Calculated properties

Calculations on monoclinic PbSBr in C2/m with r2SCAN+rVV10 (remark: with spin-orbit coupling) yield an energy relative to competing phases of 31 meV/atom.
With vdW-DF3-opt2, we obtain for rhombohedral HgGa₂Te₂ in R-3m (remark: with spin-orbit coupling) an energy relative to competing phases of 57 meV/atom.
With r2SCAN, we obtain for orthorhombic W₄Re in Fmmm (remark: with spin-orbit coupling) an energy relative to competing phases of 54 meV/atom.
With r2SCAN+D4, we obtain for Nb2CBi2 in R-3m (remark: with spin-orbit coupling) an energy relative to competing phases of 48 meV/atom.
Calculations on monoclinic Zn₂InBi₅ in Cm with r2SCAN+rVV10 (remark: with spin-orbit coupling) yield an energy relative to competing phases of 122 meV/atom.
With r2SCAN, we obtain for orthorhombic RbPt₅Ge₂ in Immm (remark: with spin-orbit coupling) an energy relative to competing phases of 51 meV/atom.
Calculations on tetragonal AgCuZnSnTe₄ in I-4 with r2SCAN yield an energy relative to competing phases of 5 meV/atom.
With r2SCAN, we obtain for tetragonal MgZnGeS₄ in I-4 an energy relative to competing phases of 49 meV/atom and a cohesive energy E_c of 3.58 eV per atom.